Calculated properties

Ti3Te (I4/mcm) by r2SCAN -> magnetic moment per atom 0.0 Bohr magnetons per atom
Rb5I4Br (P-6m2) by the RPA on the volume (on PBEsol's orbitals) -> V_RPA 46.89 Å³ per atom
NiFeOF3 (P-421m) by a test of r2SCAN+U's magnetic order (no splitting calculated) -> mean AM spin splitting at the HSE06 level 0.000 eV
Ca2MnTaO6 (P21/c) by PBE -> mean atomic volume 12 Å³ per atom
WFe2 (Fd-3m) by PBE -> rigidity modulus 120 GPa, Young's modulus E 311 GPa
Na4LiF5 (R-3m) by PBE -> enthalpy of formation -2.7 eV atom⁻¹
GdVWO6 (Pc) by r2SCAN -> mean atomic volume 12 Å³ per atom
CoPa2O6 (Pbcn) by r2SCAN+U -> rigidity modulus 73 GPa, Young's modulus E 195 GPa
lutetium hydroxide (P63) by r2SCAN+D4 -> computed energy band gap 4.9 eV
HClO (P212121) by r2SCAN+rVV10 -> crystallographic density D_x 1.57 g cm⁻³, formation energy ΔE_cp relative to the most competing phases 178 meV/atom, cohesive energy 2.60 eV atom⁻¹
AlTiN2 (R-3m) by PBE -> mean atomic volume 9 Å³ per atom
MnPtBe (P63/mmc) by r2SCAN -> enthalpy of formation -0.6 eV atom⁻¹